Calculations on a substitutional Rh impurity at the Zr site in m-ZrO2 (charge +1, spin 1, about C1 symmetry, nucleus: O with 1 Rh at 1.91 Å and 2 Zr at 2.13 to 2.14 Å, 1.91 Å from the atom with the most spin, mean of 2 alike) with HSE06 yield a ¹⁷O principal hyperfine coupling constant (smallest in magnitude) of 1.88 MHz, an intermediate-magnitude principal value of the ¹⁷O hyperfine tensor of 4.56 MHz, a principal component of A(¹⁷O) with the largest absolute value of -23.3 MHz and a core-polarisation term of the isotropic ¹⁷O HFCC of 5.61 MHz.